We ran G0W0 with spin-orbit coupling on Hg2ZrF6 [R3] and found that its computed bandgap energy is 4.54 eV. When rhombohedral potassium iodate [No. 160] is calculated with DD-r2SCANH with spin-orbit coupling, the computed bandgap energy is 4.62 eV. Measurements on KIO3 (P1) find an optical gap of 4.02 eV (single crystal, 298 K, optical absorption edge).